Computed values

Al2MgGeN4 (Pmn21)
functional: r2SCAN
cell volume per atom: 11.0 Å^3/atom

BiSr4AsO (I4mm)
functional: r2SCAN+rVV10
heat of formation: -1.81 eV/atom